Calculated properties

formula & symmetry & case & functional & remark & Em (Cu_i, lowest-barrier path, HSE06) [eV] \\
\hline
orthorhombic FeYO₃ & - & - & a search for hops corrected in HSE06 (with a learned potential, which alone relaxed some or all structures) & - & 0.623 \\
MnSiO₃ & C2/c & - & HSE06 (on a learned potential's structures, which DFT didn't relax again where its forces were small, with any size correction from that potential's own relaxations, and in HSE06's lattice) & here with no correction for the supercell's size & 0.444 \\
calcium ferrite-type In₂SrO₄ & - & ion: Cu, by: interstitial, directions: 1 & a search for hops corrected in HSE06 (with a learned potential, which alone relaxed some or all structures) & - & 0.52 \\
WMo2O6 & P42/mnm & - & a search for hops corrected in HSE06 (with a learned potential, which alone relaxed some or all structures) & here with no correction for the supercell's size & 0.518 \\
HfSiO₄ & F-43m & - & a search for hops corrected in HSE06 (with a learned potential, which alone relaxed some or all structures) & - & 0.755 \\
ZrSi2O6 & C2/c & - & HSE06 (on a learned potential's structures, which DFT didn't relax again where its forces were small, with any size correction from that potential's own relaxations, and in HSE06's lattice) & - & 0.4 \\
pyrochlore Sn₂Gd₂O₇ & - & ion: Cu, by: interstitial, directions: 1 & a search for hops corrected in HSE06 (with a learned potential, which alone relaxed some or all structures) & - & 1.524 \\
brookite (TiO₂) & - & - & HSE06 (on a learned potential's structures, which DFT didn't relax again where its forces were small, with any size correction from that potential's own relaxations, and in HSE06's lattice) & - & 0.687 \\
V₂YK₃O₈ & P-3m1 & - & a search for hops corrected in HSE06 (with a learned potential, which alone relaxed some or all structures) & - & 0.6 \\
Ruddlesden–Popper Ti₃Sr₄O₁₀ & - & - & a search for hops corrected in HSE06 (with a learned potential, which alone relaxed some or all structures) & - & 0.19 \\
NaGeTaO₅ & C2/c & - & HSE06 (on a learned potential's structures, which DFT didn't relax again where its forces were small, with any size correction from that potential's own relaxations, and in HSE06's lattice) & - & 0.276 \\
tetragonal scheelite BiVO4 & I41/a & ion: Cu, by: interstitial, directions: 1 & HSE06 (on a learned potential's structures, which DFT didn't relax again where its forces were small, with any size correction from that potential's own relaxations, and in HSE06's lattice) & here with no correction for the supercell's size & 0.789 \\
Na2Ca3Si3O10 & C2/c & - & a search for hops corrected in HSE06 (with a learned potential, which alone relaxed some or all structures) & - & 0.946 \\
CaC2-type BaO₂ & - & ion: Cu, by: interstitial, directions: 1 & a search for hops corrected in HSE06 (with a learned potential, which alone relaxed some or all structures) & - & 0.157 \\
ZnBaO₂ & P3₁21 & - & a search for hops corrected in HSE06 (with a learned potential, which alone relaxed some or all structures) & - & 0.44 \\
hexagonal perovskite NiBaO₃ & - & ion: Cu, by: interstitial, directions: 1 & a search for hops corrected in HSE06 (with a learned potential, which alone relaxed some or all structures) & - & 0.917 \\
calcium-ferrite-type Ga₂CaO₄ & - & - & a search for hops corrected in HSE06 (with a learned potential, which alone relaxed some or all structures) & - & 0.425 \\
Nb₄Ba₃O₁₂ & P4/mmm & ion: Cu, by: interstitial, directions: 1 & a search for hops corrected in HSE06 (with a learned potential, which alone relaxed some or all structures) & here with no correction for the supercell's size & 0.314 \\
V₂Co₂BaO₈ & I4₁/acd & - & a search for hops corrected in HSE06 (with a learned potential, which alone relaxed some or all structures) & - & 1.007 \\
CeBaO₃ & Pnma & ion: Cu, by: interstitial, directions: 1 & HSE06 (on a learned potential's structures, which DFT didn't relax again where its forces were small, with any size correction from that potential's own relaxations, and in HSE06's lattice) & - & 0.936 \\
Nd2Sn2O7 & Fd-3m & - & a search for hops corrected in HSE06 (with a learned potential, which alone relaxed some or all structures) & - & 1.62 \\
MnMg₃O₄ & I4/mmm & - & a search for hops corrected in HSE06 (with a learned potential, which alone relaxed some or all structures) & - & 0.26 \\
pyrochlore Lu₂Ge₂O₇ & - & - & HSE06 (on a learned potential's structures, which DFT didn't relax again where its forces were small, with any size correction from that potential's own relaxations, and in HSE06's lattice) & - & 2.036 \\
rock salt MnO & - & - & HSE06 (on a learned potential's structures, which DFT didn't relax again where its forces were small, with any size correction from that potential's own relaxations, and in HSE06's lattice) & here with no correction for the supercell's size & 0.311 \\